α-In2Se3-type monolayer of Ga2S3 in its polar form, the polar form is taken with its fourfold metal below and sixfold above, in an applied vertical field D/ε0, positive upward, atoms held fixed, steps are vacuum above minus below, without the applied field's own drop / HSE06 on r2SCAN+rVV10 geometries (remark: not checked against measurements) / electrostatic potential step at -2 V/nm -3123.9 mV / electrostatic potential step at 0 V/nm -1662.9 mV / electrostatic potential step at 2 V/nm -200.0 mV
non-crystalline In2O3, In atom (bonded to 6 O; 2.72 Å from the defect) (the lower in coupling of 2 such) at interstitial H (charge +1; as a hydroxyl; nearest metals In at 2.7 Å, In at 2.7 Å, In at 2.7 Å, In at 2.8 Å and In at 2.9 Å) / HSE06 on r2SCAN geometries (remark: such values missed their lab check, which had only other elements; a learned potential made the glass; the sign means little, as η is near 1) / quadrupole coupling C_Q of ¹¹⁵In -173 MHz
gas-phase dissociation Cu(nacnac)(NH3)⁺ → Cu(nacnac) + NH3⁺, nacnac: N,N'-dimethyl-2,4-pentanediiminato / ωB97M-V//ωB97X-D3(BJ) (remark: not checked against measurements) / dissociation energy at 0 K 4.89 eV
amorphous In-Zn oxide (In:Zn = 1:3), O atom (bonded to 3 In and 1 Zn; 3.75 Å from the defect) at an O vacancy (charge 0; the missing O was bonded to 1 In and 3 Zn; nearest metals Zn at 1.7 Å, In at 1.9 Å, Zn at 2.1 Å, Zn at 2.4 Å and Zn at 3.2 Å) / r²SCAN (remark: such values missed their lab check; a learned potential made the glass; it may ionize in a larger cell; the sign means little, as η is near 1) / quadrupole coupling C_Q of ¹⁷O -2.01 MHz / field-gradient asymmetry η 0.93